Simulation summary

W2Se3Te (space group P-6m2), neutral W vacancy (site 3 of 3), 36-atom cell; r²SCAN+rVV10 (remark: doubtful: the moment doesn't fit the electron count, so bands are partly filled on this k-mesh); total magnetic moment per cell 1.278 μ_B; highest spin moment of any atom 0.135 μ_B
AlNi (space group P3m1, #156), (11-20) surface plane, 5.4 Å film; EAM (force field); surface energy σ 1.63 J m⁻²
W2Mo2S5Te3 (space group P3m1), Sb substituting for Te (site 3 of 3), 1 in 9; rev-vdW-DF2 (remark: doubtful); total magnetic moment per cell 0.429 μ_B; highest spin moment of any atom 0.071 μ_B
AlTi (space group I41/amd, #141), (001) surface plane, 13.1 Å film; MS-B86bl (remark: doubtful: it includes the strain energy of another functional's geometry); surface energy σ 1.74 J m⁻²